First-principles data

Calculations on MnIr₄CuGa₂ (P4/mmm, no. 123) with GAM yield a computed band gap E_g of 0.00 eV.
Calculations on VSiO2 (R-3m) with r2SCAN yield a formation energy of -1.84 eV per atom.
Calculations on BaAgCu2 (R-3m) with HISS yield a volume of 24.5 A^3/atom.
With optPBE-vdW, we obtain for V₄Pt₃Co (P4/mmm, no. 123) a density of electronic states g(E) within roughly 0.2 eV on either side of the Fermi level of 1.430 states/eV per atom.
With r2SCAN, we obtain for CoPt3GeSi3 (Pm) (-0.8% biaxial strain in the (010) plane) a volume of 14.4 A^3/atom.
With rMS-RPBEl, we obtain for ordered PtGeTe₀.₅Se₀.₅ (P2₁, no. 4) a computed direct gap E_g,dir of 0.773 eV.
With HISS, we obtain for InB₂N₃ (P6₃/m, no. 176) a computed band gap E_g of 3.74 eV.
With LDA, we obtain for Ni₂CuSn₂ (P3m1, no. 156) a density of electronic states g(E) within roughly 0.2 eV on either side of the Fermi level of 0.359 states/eV per atom.
Calculations on ordered In₀.₂Al₀.₈As₀.₂Sb₀.₈ (I4̄, no. 82) (at p = 1 GPa) with r²SCAN+rVV10 yield a conduction-band effective mass of 0.30 m_e.
Calculations on C₁₈H₁₂Cl₄ (P1̄, no. 2) with r²SCAN+rVV10 (remark: doubtful) yield a harmonic mean of the directional hole effective masses of 0.679 m_e.
Calculations on B₆NP₄As (P3m1, no. 156) with PBEsol yield a modulus of rigidity (Hill average) of 98.24 GPa, a VRH-averaged elastic modulus E of 248.4 GPa, a C11 of 306.9 GPa, a C12 of 160.1 GPa and a C13 of 38.85 GPa.
With r²SCAN-L, we obtain for PdPtGe₂S₆ (Cm, no. 8) a computed band gap E_g of 1.21 eV.